According to r2SCAN with HSE06 band edges, the B interstitial (B_i) in rhombohedral AlF3 (with the pure elements as reservoirs) (remark: a lower state may be missing; not checked against measurements) has a formation energy for EF in the middle of the band gap of 4.61 eV and a q minimizing the formation energy E_f(q) at EF = Eg/2 above the VBM of 1 e.
At the RPBE//r2SCAN+rVV10 level, the reaction N-Ta(NMe2)4* + NH3 → N-Ta(NH2)(NMe2)3* + HNMe2 (co-reactant's ligand exchange; following N-H* + Ta(NMe2)5 → N-Ta(NMe2)4* + HNMe2; the grafted Ta is bonded to one NH of the surface) on β-Si3N4 (0001) surface with NH2 and NH densities of 6.0 and 6.0 nm⁻², respectively (1.50 nm² cell) (remark: not checked against measurements) shows a ΔE_ads before reaction (negative if bound) of 0.08 eV, an energy of the separated products relative to the separated reactants of -0.48 eV, a ΔE_rxn from the separated reactants to the separated products, at the most favourable site found of -0.63 eV, a pre-desorption reaction energy, from separated reactants to adsorbed products of 0.39 eV and an energy cost of desorbing the gaseous product from the surface of -0.87 eV.
At the B3LYP-D4/C-PCM level, the second transition state in the aqueous oxidation of the In-N bond of InCl2(H2O)-NH2 (a cluster model of InN) by H2O2 (3 further explicit waters, etchant at 1 mol/L, multistep oxidation; at this point: In-O forms, N-O forms, In-N breaks and O-O breaks) shows a length of the In–N bond to the leaving group of 3.437 Å, an imaginary frequency magnitude of 420 cm^-1, an incipient In–O bond length of 2.282 Å and a ∠(incoming group···central atom–leaving group) of 83 degrees.
At the ωB97M-V/C-PCM//B3LYP-D4 level, H3PO4 attack on a Si(OSiH3)(OH)F-OSiH3 cluster representing SiO2 with Si–O bond rupture in aqueous medium (3 further explicit waters, etchant at 1 mol/L, associative path) (remark: this method missed its lab check) shows a Gibbs free energy barrier at 25 °C (largest rise from the reactants or any preceding minimum) of 58.7 kJ/mol and a log10(k_Eyring/s⁻¹) per bond at 25 °C with 1 mol/L etchant of 2.5.
According to HSE06 + Boltzmann transport with a constant mean free path, Zr3In in Pm-3m, No. 221 (r2SCAN structure) (remark: the same calculation in r2SCAN missed its lab check) has an ordinary low-field Hall coefficient RH at 295 K (negative for electrons) of 4.11 ×10⁻¹⁰ m³/C.
At the TASK level, V_O + N near the interface of a-Al2O3 on bixbyite In2O3(001) (7.3 Å into the bixbyite In2O3 from interface 1) (remark: one site in one model; shallow levels aren't counted; includes a wider rearrangement of the stack) shows a q_stable (EF = E_VBM of bixbyite In2O3) of 3 e and a thermodynamically stable charge state q at EF = Ec of bixbyite In2O3 of -1 e.
According to r2SCAN+rVV10, the polar o-phase of ZrO2 (Pca2₁) ((101) film at +1% biaxial strain, single domain, axis 1 the long one and 3 along the polarization as counted from fluorite) (remark: not checked against measurements) has a second-order elastic constant C44 of 84 GPa, a second-order elastic constant C55 of 83 GPa and a second-order elastic constant C66 of 119 GPa.
At the LAK on r2SCAN geometries level, an In atom (neighbours O at 2.02, 2.07, 2.11, 2.13 and 2.39 Å; nearest metal Ga at 3.01 Å; 4.32 Å from the defect) at an O vacancy (charge +1; the missing O was bonded to 1 In, 1 Ga and 1 Zn; nearest metals Ga at 1.7 Å, In at 2.2 Å, Zn at 3.0 Å, Zn at 3.4 Å and Zn at 3.8 Å) in a-InGaZnO4 (low density, 5.24 g/cc) (remark: a learned potential made the glass; this form is never the stable one in HSE06) shows a s-projected atomic spin population (PAW sphere) of 0.001 electrons, a p-electron spin moment of the atom within its PAW sphere of 0.000 electrons and an atomic d spin population ρd within the PAW radius of 0.000 electrons.
At the RPBE ΔSCF on r2SCAN+rVV10 geometries level, a C atom (in C3H9Si; bonded to 3 H and Si; one of 3 alike) of reacted SiMe3Cl (split into C3H9Si (on O) and Cl (on Mo)) on p(2×1)-O/Mo(110) (0.5 ML, threefold hollow) (coverage 0.89 per nm²) (remark: not checked against measurements; other products may be lower) shows a C 1s core-level shift relative to C bonded to 3 H and Si in gas-phase SiMe3Cl (adsorbate-free surface's work function added) of -1.09 eV.
According to r²SCAN, interstitial C in alpha-quartz SiO2 in P3221 (charge -1, C1 symmetry, local vibrational mode: the 2nd highest of 2, an asymmetric Si-C-Si stretch, in a phonon gap) (remark: its lab check passed, but had no case like this) has a harmonic vibrational frequency shift on substituting ¹³C for the defect's ¹²C of -21.3 cm^-1 and a ¹⁶O → ¹⁸O isotope shift of the harmonic frequency for a nearby O atom of -25.3 cm^-1.
According to r2SCAN+rVV10, CF2 on the bare AlN(10-10) surface (coverage 1.08 per nm², intact) (remark: at best metastable, as a reacted form is lower in r2SCAN+rVV10) has a surface preparation energy (distortion to the adsorption geometry) of 0.86 eV, a deformation energy of the adsorbate of 0.25 eV, an interaction energy of adsorbate and substrate frozen in their adsorbed geometries of -3.83 eV, a dispersion component of the adsorption energy from the nonlocal correlation functional of -0.19 eV, a ZPE change on adsorption of 0.09 eV and a highest harmonic ν̃ of the adsorbate of 1060 cm^-1.
At the r2SCAN + Boltzmann transport with a constant mean free path level, Ni2Si in Pnma, No. 62 (r2SCAN structure, axes b < a < c) (remark: not checked against measurements) shows a three-axis average of the transverse orbital MR at a field-mean free path product of 100 T nm of 0.96 %, a three-axis average of the transverse orbital MR at a field-mean free path product of 1000 T nm of 22 %, an orbital magnetoresistance with field parallel to current (average of three axes, B times mean free path = 100 T nm) of 0.62 % and an orbital magnetoresistance with field parallel to current (average of three axes, B times mean free path = 1000 T nm) of 13 %.
At the HSE06 on r2SCAN geometries level, interstitial He at the coherent twin boundary on (111) in GaSb in F-43m (a rotation twin, charge 0) (remark: not checked against measurements) shows a segregation energy at the lowest-energy site in the fault (negative = bound) of -0.132 eV.
At the LDA on r2SCAN+rVV10 geometries level, a polar tetragonal (P4mm) BaTiO3(001) slab between the (001) faces of two short-circuited platinum electrodes (25 cation planes thick, ending in TiO2, fcc Pt strained to fit the film, abrupt single-domain model) (remark: not checked against measurements; carriers spilled into the film in r2SCAN+rVV10, so barriers and fields reflect a pinned band edge, not the interface) shows an electric field across the film thickness (negative when opposing the polarisation) of -1.0 MV/cm.
According to PBE0-D3(BJ)//ωB97X-D3(BJ), the gas-phase dissociative electron attachment e⁻ + SiMe3(CH2Ph) → SiMe2(CH2Ph)⁻ + CH3 (remark: not checked against measurements) has a reaction threshold energy from thermochemistry at 0 K of 2.75 eV.
At the transition-state theory on rev-vdW-DF2//r2SCAN+rVV10 level, the reaction O-[C3H9Si]* + WCl5 → O-WCl4* + [C3H9Si]Cl at a full inhibitor layer of (dimethylamino)trimethylsilane (bound by SiMe3(NMe2) + H* → SiC3H9* + C2H7N; 2.7 per nm²) on amorphous Al2O3 surface with an OH density of 7.2 nm⁻² (1.11 nm² cell, gas at 10 Pa) (remark: not checked against measurements; one patch of a glass that a learned potential made; the slab has a lower form; with estimated vibrations) shows a lg(k/s⁻¹) for the reaction starting from the adsorbed state, 400 °C of 1.6.
At the PBEsol level, a single Ru adatom on a 1-ML pseudomorphic Co overlayer on Rh(111) (remark: functionals disagree on its spin; the added element's arrangement is assumed) shows a nearest-neighbor Co distance at the saddle point of the minimum-barrier hop of 2.26 Å, a hTS of the easiest hop (zero at the clean surface's outermost atom) of 1.48 Å, a net Bader charge at the saddle point of the lowest-energy hopping path of -0.15 e and a Hirshfeld spin moment (absolute value) of the diffusing adatom at the top of the lowest hopping barrier of 1.51 Bohr magnetons.
According to r²SCAN, an O atom (bonded to 4 In; to 3 In without the defect; 2.78 Å from the defect) at an O vacancy holding one H (charge -1; as H on metal; the missing O was bonded to 3 In and 1 Ga; nearest metals Ga at 1.6 Å, In at 2.2 Å, In at 2.4 Å, In at 2.5 Å and Ga at 3.4 Å) in amorphous oxide with a metal composition of In:Ga:Zn = 2:1:2 (remark: not checked against measurements; a learned potential made the glass; it may ionize in a larger cell; metals trap two of the electrons, and in HSE06 such forms are almost never as stable as charge +1; includes a lasting rearrangement of the glass; without the cell's charged background, about 0.2 eV higher per unit of positive charge; with the core hole its sign may differ) has an initial-state ΔBE(O 1s) vs. the O mean in the defect-free film of -0.41 eV and an initial-state chemical shift of the O 1s XPS binding energy from the same atom's defect-free value of 0.34 eV.
At the r²SCAN level, Ta at the coincidence interface of Mo(110) with β-Si3N4(0001) (one solute atom per 1.05 nm², matched at 15:2 surface cells, rotated by 19.5°, Si3N4 strained by 3.6% and 1.5%) (remark: not checked against measurements; an idealized interface, with no sites tried inside the Si3N4; includes a transfer of charge that parted faces wouldn't have) shows a surface segregation energy E_seg^surf relative to substitution in bulk Mo, solute on the Si3N4 fracture surface (negative if bound) of 0.21 eV.
According to PBEsol, Cu2GeS3 in Imm2, No. 44 (r2SCAN structure, axes a < c < b) (remark: its Fermi surface is small, so slight doping could change this greatly; it has a gap, or nearly one, in some functional, so may be no metal) has a resistivity–mean free path product for transport along a, constant-λ approximation of 98.1 ×10⁻¹⁶ Ω m², a ρλ along the b axis at constant λ of 458 ×10⁻¹⁶ Ω m², a (ρ₀λ)_c, constant mean free path of 306 ×10⁻¹⁶ Ω m² and a ρλ product (constant mean free path, from the direction-averaged conductivity) of 192 ×10⁻¹⁶ Ω m².
According to r2SCAN+rVV10, a surface Ir atom (bonded to 9 Ir, and to Mo of the adsorbate; level with the adsorbate-free surface's top heavy atom) beside intact adsorbed MoOCl4 on bare Ir(111) surface (coverage 0.98 per nm²) (remark: partly dissociated, with a bond stretched by over 18%; at best metastable, as a reacted form is lower) has a smallest bonded Ir–Ir distance of 2.69 Å, an Ir-Ir bond length (max) of 2.83 Å and an Ir–Mo bond length to the adsorbate of 2.49 Å.
According to RPBE//rev-vdW-DF2, SiI3OH* → SiI2OH* + I* on the Si-terminated tetragonal MoSi2(112) surface (remark: the reactant is unbound in this method, so this means little) has an activation energy (Ea) relative to the adsorbed reactant state of 0.30 eV.
According to transition-state theory on rev-vdW-DF2//r2SCAN+rVV10, the reaction HfCp2Cl2 → Hf(C5H5)2Cl* + Cl* (HfCp2Cl2 = dichlorobis(cyclopentadienyl)hafnium) at a full inhibitor layer of acetic acid (bound by AcOH → C2H3O2* + ½ H2; 7.4 per nm²), less one molecule per cell, on bare W(110) (1.48 nm² cell, gas at 10 Pa) (remark: not checked against measurements; from a constrained structure, not a true saddle; its electronic state is in doubt; the inhibitors move aside, over an unknown barrier; with estimated vibrations) has an activation energy of the reaction from the adsorbed state, from the local Arrhenius slope at 250 °C of 1.92 eV, a lg(k/s⁻¹) for the reaction starting from the adsorbed state, 250 °C of -6.5 and a log10 of the site-normalised forward rate (s⁻¹) at 250 °C, reverse step neglected of -17.6.
At the r2SCAN on r2SCAN+rVV10 geometries level, a free-standing (010) film of 2 cation layers cut from monoclinic (P21/c) HfO2 (bare) (remark: not checked against measurements; it may have no barrier to the lower form; only metastable) shows a surface energy σ (mean of both faces) of 2.3 J m-2, a ΔE vs. bulk monoclinic (P21/c) of 1929.8 meV per cation and a vacuum-level difference ΔE_vac between the two sides (absolute value) of 0.01 eV.